Q: What does DFT (LDA) give for a (11-20)-oriented surface of Sr₂PdZn (#160) (4.4 Å thick)?
A: The electronic DOS in a window of about ±0.2 eV centered on the Fermi energy is 0.364 states/eV per atom.

Task: estimate the hybrid DFT (HSE06) result for a (1 0 0)-oriented surface of LaCuRhGe₂ (#119) (4.2 Å thick).
Answer: electronic DOS in a window of about ±0.2 eV centered on the Fermi energy 0.276 states/eV per atom

Q: What does AM05 give for a (1 1 0)-oriented surface of TiMnRhCo (#216) (6.3 Å thick)?
A: The magnetic moment is 1.03 μB/atom.

Q: What does hybrid DFT (HSE06) give for Ir substituting for Ta in D022 TaAl3 (I4/mmm) (1 in 9)?
A: The electronic DOS in a window of about ±0.4 eV centered on the Fermi energy is 0.146 states/eV per atom.